Computed values

When BaLaAuSe3 (Cmcm) is calculated with r2SCAN+rVV10, the avg. on-site spring constant k of Ba is 58 N/m, the avg. on-site spring constant k of La is 114 N/m, the avg. on-site spring constant k of Au is 45 N/m and the avg. on-site spring constant k of Se is 86 N/m.